First-principles data

Compound  Case  Theory  Remark  Result
step in which adsorbed Mo(CH3)I3 and adsorbed H react to give adsorbed MoI3 and adsorbed CH4 on Mo(110)  -  rev-vdW-DF2  this method puts whole depositions too far uphill; a bond is so stretched that an adsorbate may be little more than its pieces  surface reaction energy ΔE, each adsorbate in its own cell 0.30 eV
reaction Ta((CH3)3CN)(N(CH3)2)2N* → Ta((CH3)3CN)(N(CH3)2)N* + N(CH3)2* on N-terminated ε-TaN(10-11)  -  optB88-vdW//rev-vdW-DF2  this method puts whole depositions too far uphill  surface reaction energy ΔE, each adsorbate in its own cell -0.84 eV
a-SiO2 (4.1 OH/nm²)  reaction O-[C6H15Si]* + MoCl5 → O-MoCl4* + [C6H15Si]Cl at a full inhibitor layer of (tert-butyl)(dimethylamino)dimethylsilane (bound by SiMe2(tBu)(NMe2) + H* → SiC6H15* + C2H7N; 2.1 per nm²), supercell area of 1.45 nm²  HSE06-D3(BJ)//r2SCAN+rVV10  not checked against measurements; one patch of a glass that a learned potential made; the slab has a lower form  reaction energy to the adsorbed products, relative to the separated reactants 1.09 eV; reaction energy including product desorption, relative to the separated reactants 0.10 eV
clean TiSi2(001) with the C54 structure  reaction Mo(NMe2)4 → Mo(NMe2)3* + NMe2* (Mo(NMe2)4 = tetrakis(dimethylamido)molybdenum), supercell area of 1.57 nm²  RPBE//r2SCAN+rVV10  not checked against measurements; a structure isn't fully relaxed; other bonds change too; the slab has a lower form  reaction energy to the adsorbed products relative to the separated reactants (annealed surface) -1.06 eV
the reaction H2O* + Cl* → HCl* + OH* on Co/Si-terminated CoSi(100)  -  r2SCAN+rVV10//rev-vdW-DF2  not checked against measurements; the energy of spin polarization is rev-vdW-DF2's; the slab's lower magnetic state isn't used  surface reaction energy ΔE, each adsorbate in its own cell 0.57 eV
the reaction CH3CH(CH3)NCHCO* → CH3CH(CH3)NCH* + CO* on Ni(111)  -  optB88-vdW//rev-vdW-DF2  not checked against measurements  surface reaction energy ΔE, each adsorbate in its own cell -0.87 eV
the reaction CH3CH2CH2* → CH3CH2CH* + H* on Rh(211)  -  rev-vdW-DF2  not checked against measurements  surface reaction energy ΔE, each adsorbate in its own cell -0.20 eV
the reaction SiH2SiH2* → 2 SiH2* on Si-terminated tetragonal MoSi2(112)  -  r2SCAN+rVV10//rev-vdW-DF2  not checked against measurements  surface reaction energy ΔE, each adsorbate in its own cell -0.28 eV
a-Si3N4 with 4.3 NH2/nm² and 4.3 NH/nm²  reaction N-H* + SiMe2Cl2 → N-SiMe2Cl* + HCl (SiMe2Cl2 = dichlorodimethylsilane), supercell area of 1.16 nm²  ωB97M-V//r2SCAN+rVV10  not checked against measurements; its edge-sharing tetrahedra may be unusually reactive; one patch of a glass that a learned potential made; other bonds change too; the slab has a lower form  reaction energy including product desorption, relative to the separated reactants -0.32 eV
the reaction CH2CH2OH* → CH2CHOH* + H* on Ru(0001)  -  r2SCAN+rVV10//rev-vdW-DF2  not checked against measurements  surface reaction energy ΔE, each adsorbate in its own cell -0.45 eV
TiN(111) capped with a complete F layer in place of the next N layer  reaction F* + HfCl4 → Cl* + HfFCl3, supercell area of 0.93 nm²  rev-vdW-DF2//r2SCAN+rVV10  not checked against measurements  reaction energy to the adsorbed products, relative to the separated reactants -0.57 eV; reaction energy including product desorption, relative to the separated reactants -0.32 eV; desorption energy E_des of the gas-phase product 0.25 eV
elementary step C2H6_ads → 2 CH3_ads at the Si-terminated tetragonal WSi2(112) surface  -  RPBE//rev-vdW-DF2  not checked against measurements  surface reaction energy ΔE, each adsorbate in its own cell -1.28 eV
formation of SiH* and dmap* from SiHOCH(CH2N(CH3)2)(CH3)* on the Si-terminated (111) facet of NiSi2  dmap: 1-dimethylamino-2-propoxide  RPBE//rev-vdW-DF2  not checked against measurements  surface reaction energy ΔE, each adsorbate in its own cell -0.44 eV
the reaction SiF2CH3* → CH3* + SiF2* on Ni/Si-terminated NiSi(111)  -  optB88-vdW//rev-vdW-DF2  not checked against measurements  surface reaction energy ΔE, each adsorbate in its own cell -0.33 eV
bare Pt(111)  reaction BuPO3H2 → C4H10O3P* + H* (by C-H scission; BuPO3H2 = butylphosphonic acid), 1.07 nm² cell  r2SCAN+rVV10  not checked against measurements; its electronic state is in doubt  reaction energy to the adsorbed products, relative to the separated reactants -1.65 eV
SiOₓ (amorphous, x = 1.75, cell formula Si40O70)  reaction Si-O + HF → Si-F + H-O of one molecule with one Si-O bond, one bond picked for low TS energy, r = 1.65 Å, attacked Si coordination: 3 O + 1 Si, leaving O coordination: 2 Si, angle at leaving atom: 135°  rev-vdW-DF2 on r2SCAN+rVV10 geometries  the same calculation in r2SCAN+rVV10 missed its lab check on reaction energies; the glass is a bond-switching model  energy change on reaction, starting from the free gas and the gas-free glass (negative when favoured) -0.73 eV
Si0.5Ge0.5(100)-p(2×2) (bare surface, buckled dimers)  reaction GeH4 → GeH3* + H*, supercell area of 1.22 nm²  rev-vdW-DF2//r2SCAN+rVV10  not checked against measurements; one random arrangement of the alloy  reaction energy to the adsorbed products, relative to the separated reactants -1.51 eV
bare Cu(111)  reaction AlH3(NMe3) → AlH3* + NMe3* (AlH3(NMe3) = trihydrido(trimethylamine)aluminium), 0.88 nm² cell  optB88-vdW//r2SCAN+rVV10  not checked against measurements  reaction energy to the adsorbed products relative to the separated reactants (annealed surface) -1.15 eV
Si2H6* → SiH3SiH2* + H* on the Si-terminated Mo3Si(110) surface  -  RPBE//rev-vdW-DF2  not checked against measurements; an adsorbate has partly split  surface reaction energy ΔE, each adsorbate in its own cell -0.31 eV
Ru(PF3)4_ads → Ru(PF3)3_ads + PF3_ads step on the Ru/Si-terminated surface of CsCl-type RuSi(110)  -  optB88-vdW//rev-vdW-DF2  this method puts whole depositions too far uphill  surface reaction energy ΔE, each adsorbate in its own cell -1.53 eV
a-Al2O3 (7.2 OH/nm²)  reaction FC6H4NH2* → FC6H4NH2 at a full inhibitor layer of FC6H4NH2 (bound by FC6H4NH2 + OH* → C6H5NF* + H2O; 3.6 per nm²), supercell area of 1.11 nm²  HSE06-D3(BJ)//r2SCAN+rVV10  r2SCAN+rVV10 missed its lab check on layers' densities and losses; one patch of a glass that a learned potential made; the slab has a lower form  reaction energy to the separated products 1.52 eV
W(110) with 8.0 F per nm² on its terrace  etch step *WOF2 + *F → WOF3(g) (the W is an adatom, and takes F from the terrace), 1.13 nm² cell  rev-vdW-DF2//r2SCAN+rVV10  not checked against measurements; the open-shell product is less sure  reaction energy to the separated products 3.72 eV; desorption energy of the product molecule 3.84 eV
Si(111) with one F bonded to every outermost Si atom  etch step (*Si)3SiF + Cl(g) → (*Si)2SiClF + *Si• (Cl• breaking the Si-Si back bond), cell area 1.15 nm²  RPBE//r2SCAN+rVV10  not checked against measurements; without the halogen atom's spin-orbit coupling  reaction energy ΔEr from the isolated reactants to the product -1.00 eV; energy of reaction at the most stable site found, referenced to the separated reactants -1.06 eV
formation of TiBr* and HBr* from TiBr2* and H* on Al-terminated γ-TiAl(110)  -  optB88-vdW//rev-vdW-DF2  this method puts whole depositions too far uphill  surface reaction energy ΔE, each adsorbate in its own cell 2.46 eV
bare bixbyite In2O3(111) surface  ligand transfer O* + BBr3 → O-BBr2* + Br*, which hands Br to a top In atom (originally bonded to 5 O), cell area 1.78 nm²  r2SCAN+rVV10  not checked against measurements; the ligand ends on another atom  reaction energy ΔEr from the isolated reactants to the product -1.89 eV; energy of reaction at the most stable site found, referenced to the separated reactants -3.48 eV
the reaction Co(tmeda)Cl2* + AlH2* → Co(tmeda)Cl* + AlH2Cl* on Al/Co-terminated CoAl(110)  tmeda: tetramethylethylenediamine  r2SCAN+rVV10//rev-vdW-DF2  this method puts whole depositions too far uphill; the energy of spin polarization is rev-vdW-DF2's; the slab's lower magnetic state isn't used  surface reaction energy ΔE, each adsorbate in its own cell -1.67 eV
4H-SiC(0001), with one OH on each top Si atom  reaction O-H* + MoCl5 → O-MoCl4* + HCl, 0.98 nm² cell  HSE06-D3(BJ)//r2SCAN+rVV10 with a ωB97M-V cluster correction  not checked against measurements; on the hexagonally stacked one of this polytype's two terraces  reaction energy to the adsorbed products, relative to the separated reactants -0.83 eV; reaction energy including product desorption, relative to the separated reactants -0.52 eV; desorption energy E_des of the gas-phase product 0.30 eV
hydrogenated silicon nitride glass (SiN:H, H atomic fraction 20%) represented by Si44N62H26  reaction Si-N + H2S → Si-SH + H-N of one molecule with one Si-N bond, search over bonds of this kind, lowest result  r2SCAN on r2SCAN+rVV10 geometries  the same calculation in r2SCAN+rVV10 missed its lab check on reaction energies; the glass is a bond-switching model; includes a lasting rearrangement of the glass  energy change on reaction, starting from the free gas and the gas-free glass (negative when favoured) -0.71 eV
the reaction MoNCl* + H* → MoN* + HCl* on Mo/N-terminated β-Mo2N(001)  -  RPBE//rev-vdW-DF2  this method puts whole depositions too far uphill  surface reaction energy ΔE, each adsorbate in its own cell 2.65 eV
the reaction AlH2(hfac)* → AlH2* + hfac* on Al-terminated θ-CuAl2(001)  hfac: hexafluoroacetylacetonate  rev-vdW-DF2  this method puts whole depositions too far uphill; the surface itself rearranges  surface reaction energy ΔE, each adsorbate in its own cell -0.14 eV
reaction Ni(cyclo[CCHCHCHCH])* → Ni* + cyclo[CCHCHCHCH]* on Ni-terminated δ-Ni2Si(100) (axes b < a < c)  -  optB88-vdW//rev-vdW-DF2  this method puts whole depositions too far uphill  surface reaction energy ΔE, each adsorbate in its own cell 0.34 eV